| Crystal | Space group | System | Functional | Remark | Result |
|---|---|---|---|---|---|
| Zr6NiAu2 | #189 | - | r2SCAN | - | EFG Vzz (Au) 32.8 ×10²¹ V/m²; electric field gradient asymmetry η at the gold nucleus 0.00 |
| MnNi15Al4 | #123 | - | r²SCAN + SOC | - | magnetocrystalline anisotropy coefficient -0.12 MJ/m³; E_MCA -0.028 meV per magnetic atom |
| FeTa2S6 | Cm | electrons | HSE06 + SOC | - | thermoelectric power at 300 K and a carrier density of 1e+18 cm⁻³ -682 μV K⁻¹; thermoelectric power at 300 K and a carrier density of 1e+19 cm⁻³ -485 μV K⁻¹; thermoelectric power at 300 K and a carrier density of 1e+20 cm⁻³ -300 μV K⁻¹; thermoelectric power at 300 K and a carrier density of 1e+21 cm⁻³ -146 μV K⁻¹ |
| GeNbSe4 | #4 | - | r²SCAN+rVV10 | - | DOS effective mass m*_DOS (holes) 9.8 m₀; effective DOS Nv (T = 300 K) 7.7e+20 cm^-3; energy separation between the two highest valence bands 0.00 eV |
| C20H22F6S2Sb | #2 | - | r²SCAN+rVV10 | - | shortest C–H distance 1.08 Å; shortest C–C bond length 1.38 Å; shortest C–S distance 1.70 Å; shortest Sb–F distance 1.89 Å |
| Fe2(HPO3)3 | #176 | at T = 600 K | r²SCAN+U | - | median phonon lifetime (heat-carrying modes, κ_max direction) 3.5 ps |
| monoclinic BiSe2(100)/tetragonal PbTiO3(100) | - | - | r²SCAN+rVV10 with HSE06 band edges | - | valence band offset of BiSe2 with respect to PbTiO3 1.40 eV; conduction band offset of BiSe2 with respect to PbTiO3 -0.74 eV |
| NbFe2Ir | #123 | - | r²SCAN + SOC | - | magnetocrystalline anisotropy coefficient -10.9 MJ/m³; E_MCA -1.9 meV per magnetic atom |
| CoPdTe6 | #2 | - | r2SCAN | - | shortest Co–Te distance 2.54 Å; shortest Pd–Te distance 2.71 Å |
| melt-quenched amorphous Si42.86N57.14 | - | point defect Ru(Si), site-averaged | HSE06 | this method failed its lab check in oxides; a learned potential made the glass; the carrier often lies away from the defect | (+2/+1) thermodynamic transition level above the valence band edge 0.19 eV; (+2/+1) thermodynamic transition level below the conduction band edge 4.02 eV |
| Cr2VS4 | #12 | - | r2SCAN | - | phonon entropy at 50 K 6.3 J/(mol K) |
| Sr4FeSnO8 | #123 | - | r2SCAN | - | MFA critical temperature Tc 740 K; Weiss constant θ 735 K |
| Zr3AuZn8 | #160 | 197Au Mössbauer spectrum | r2SCAN | - | quadrupole splitting ΔEQ of Au -0.07 mm/s; EFG Vzz (Au) -0.61 ×10²¹ V/m²; electric field gradient asymmetry η at the gold nucleus 0.00 |
| Sr5Mo2N7 | P-1 | O on N's site, site 2i at 0.47 0.35 0.42, in the growth that favours it most | r²SCAN with HSE06 band edges | further charges may be stable | formation energy for EF in the middle of the band gap 0.69 eV |
| Bi7Ta3O18 | #1 | conduction electrons | r²SCAN + SOC | - | thermoelectric power at 300 K and a carrier density of 1e+21 cm⁻³ -28 μV K⁻¹ |
| cubic Cu3VS4(110) grown on orthorhombic GeSe(001) | - | - | r²SCAN+rVV10 | - | ideal work of separation 0.36 J/m2 |
| CaV2O6 | C2/m | V on Ca's site | DD-RSH-CAM | further charges may be stable | (+3/+2) thermodynamic transition level above the valence band edge 0.68 eV; (+1/-1) thermodynamic transition level above the valence band edge 4.19 eV; (+1/-1) thermodynamic transition level below the conduction band edge 2.22 eV |
| SrTi2O5 | #5 | - | r2SCAN | - | rms displacement of Sr along the a axis at 298 K 0.131 Å; square root of the b-axis mean-square displacement of Sr at 298 K 0.076 Å; root-mean-square displacement of strontium along the c axis at 298 K 0.102 Å; rms displacement of Ti along the a axis at 298 K 0.066 Å; square root of the b-axis mean-square displacement of Ti at 298 K 0.061 Å; root-mean-square displacement of titanium along the c axis at 298 K 0.073 Å |
| Rb2CoCrS4 | #70 | - | r²SCAN+rVV10 shifted to the HSE06 gap | - | a-axis refractive index at 589 nm 3.58; index of refraction for b-polarized light (589 nm) 2.24; refractive index along the c axis at 589 nm 2.35 |
| La2IrCu | #11 | - | r2SCAN | - | EFG Vzz (Ir) 14.1 ×10²¹ V/m²; electric field gradient asymmetry η at the iridium nucleus 0.12; magnitude of the Ir quadrupole coupling constant 277 MHz; maximum iridium nuclear quadrupole resonance (NQR) frequency 139 MHz |
| Ba2IrSnN | #123 | 193Ir Mössbauer spectrum | r²SCAN+rVV10 | - | quadrupole splitting ΔEQ of Ir -9.68 mm/s; EFG Vzz (Ir) -62.8 ×10²¹ V/m²; electric field gradient asymmetry η at the iridium nucleus 0.00 |
| Gd2SiBr2 | #164 | - | r²SCAN + SOC | - | magnetocrystalline anisotropy coefficient 0.036 MJ/m³; E_MCA 0.016 meV per magnetic atom |
| GaN channel with an amorphous Ba0.9Ti0.1O1.1 dielectric | - | - | r2SCAN | a learned potential made the glass | dielectric layer mass density 4.987 g cm⁻³; insulator's high-frequency relative permittivity ε∞ 3.547 |
| BaB12H12 | #159 | at T = 300 K | r2SCAN | - | upper cut-off frequency enclosing 50% of the integrated spectral thermal conductivity κ(ω) 43 cm-1; upper cut-off frequency enclosing 90% of the integrated spectral thermal conductivity κ(ω) 75 cm-1 |